HSE run on LuAcO₃ (I4/mcm, tetragonal) finished: calculated energy band gap = 4.55 eV
an optimally tuned hybrid run on Li₃VS₄ (P4̄3m, cubic) finished: calculated energy band gap = 4.10 eV
r²SCAN run on AcBiFe₂O₆ (Cm, monoclinic) finished: calculated energy band gap = 1.72 eV
HSE run on Li₂B₄O₇ (I4₁cd, tetragonal) finished: calculated energy band gap = 7.50 eV; vs experiment: optical gap = 7.3 eV (absorption edge)